DFT results

Within r2SCAN meta-GGA, CaNi2Zn9 (space group P6/mmm) is found to have an electrons per atom (filled shells, Ni 3d) of 9.1, a band centre from the Fermi level (filled shells, Ni 3d) of -1.71 eV, an electrons per atom (filled shells, Zn 3d) of 10 and a band centre from the Fermi level (filled shells, Zn 3d) of -7.36 eV.

Within r2SCAN meta-GGA, Chevrel-phase LaMo6Se8 is found to have an electrons per atom (filled shells, La 5d) of 1.7, an electrons per atom (filled shells, La 4f) of 0.2, a band centre from the Fermi level (filled shells, La 4f) of -2.10 eV, an electrons per atom (filled shells, Mo 4d) of 5.2, a band centre from the Fermi level (filled shells, Mo 4d) of -2.46 eV and an electrons per atom (filled shells, Se 4p) of 4.4.

Within r2SCAN+rVV10, C6H12Cl2HgN4O3 (space group P-1) is found to have an electrons per atom (filled shells, N 2p) of 3.9, a band centre from the valence band top (filled shells, N 2p) of -5.35 eV, an electrons per atom (filled shells, H 1s) of 0.6, a band centre from the valence band top (filled shells, H 1s) of -6.47 eV, an electrons per atom (filled shells, Cl 3p) of 5.6 and a band centre from the valence band top (filled shells, Cl 3p) of -1.83 eV.

Within r2SCAN meta-GGA, Sr2P2TeO9 (space group P-1) is found to have an electrons per atom (filled shells, P 3p) of 1.1, a band centre from the valence band top (filled shells, P 3p) of -4.82 eV, an electrons per atom (filled shells, Te 5s) of 1.5, a band centre from the valence band top (filled shells, Te 5s) of -8.46 eV, an electrons per atom (filled shells, Te 5p) of 1.8 and a band centre from the valence band top (filled shells, Te 5p) of -4.83 eV.

Within r2SCAN+rVV10, C2H8Fe2N8O7S4 (space group P-1) is found to have an electrons per atom (filled shells, N 2p) of 3.5, a band centre from the valence band top (filled shells, N 2p) of -6.31 eV, an electrons per atom (filled shells, H 1s) of 0.5, a band centre from the valence band top (filled shells, H 1s) of -8.59 eV, an electrons per atom (filled shells, S 3p) of 3.7 and a band centre from the valence band top (filled shells, S 3p) of -3.03 eV.

Within r2SCAN meta-GGA, Lu4N2S3 (space group C2/m) is found to have an electrons per atom (filled shells, S 3p) of 4.7 and a band centre from the valence band top (filled shells, S 3p) of -2.93 eV.

Within r2SCAN+rVV10, Rb2Zn2Te3 (space group C2/m) is found to have an electrons per atom (filled shells, Rb 4p) of 6.0, a band centre from the valence band top (filled shells, Rb 4p) of -11.66 eV, an electrons per atom (filled shells, Zn 3d) of 10, a band centre from the valence band top (filled shells, Zn 3d) of -7.53 eV, an electrons per atom (filled shells, Te 5s) of 1.9 and a band centre from the valence band top (filled shells, Te 5s) of -11.07 eV.

Within r2SCAN meta-GGA, YbOsB2 (space group Pnma) is found to have an electrons per atom (filled shells, B 2p) of 2.4 and a band centre from the Fermi level (filled shells, B 2p) of -4.45 eV.

MgAl5 (space group P1) was studied in r2SCAN meta-GGA, where its electrons per atom (filled shells, Al 3p) equals 2.2 and its band centre from the Fermi level (filled shells, Al 3p) equals -4.20 eV.

Within r2SCAN meta-GGA, CrCuGa2 (space group P4/mmm) is found to have an electrons per atom (filled shells, Ga 4p) of 2.4 and a band centre from the Fermi level (filled shells, Ga 4p) of -4.15 eV.

Within r2SCAN+rVV10, Rb3U3VS8 (space group R-3m) is found to have an electrons per atom (filled shells, Rb 4p) of 6.0, a band centre from the Fermi level (filled shells, Rb 4p) of -12.13 eV, an electrons per atom (filled shells, U 6d) of 2.3, an electrons per atom (filled shells, U 5f) of 3.0, a band centre from the Fermi level (filled shells, U 5f) of -0.93 eV and an electrons per atom (filled shells, V 3d) of 3.7.

Within r2SCAN+rVV10, C12H10Br4 (space group P-1) is found to have an electrons per atom (filled shells, C 2p) of 3.1, an electrons per atom (filled shells, H 1s) of 0.7, a band centre from the valence band top (filled shells, H 1s) of -5.25 eV, an electrons per atom (filled shells, Br 4p) of 5.1 and a band centre from the valence band top (filled shells, Br 4p) of -1.88 eV.